First-principles data

DFT (r2SCAN) predicts that Ba4SbICl4 (space group Cm) (+1.5% uniaxial strain along [010], other dimensions held) has an ε(0) of 9.6.
r²SCAN+D3(BJ) predicts that PdNa2H6 (space group Fm-3m) has an ε(0) of 6.7.
DFT (PBEsol) predicts that AuIn2ScO6 (space group P-1) has an ε(0) of 19.8.
DFT (r2SCAN) predicts that TlCaO6I (space group P312) has an ε(0) of 11.5.
DFT (r2SCAN) predicts that SnCdNa2S4 (space group I-4) has an ε(0) of 7.2.
DFT (PBEsol) gives ordered CdS0.6Se0.4 (space group I-4m2) (remark: doubtful) an ε(0) of 10.6.
DFT (PBEsol) predicts that ScInN2 (space group R-3m) has an ε(0) of 43.0.
DFT (PBEsol) predicts that Sn2SrCs2Se2S2 (space group C2/m) (remark: doubtful) has an ε(0) of 14.3.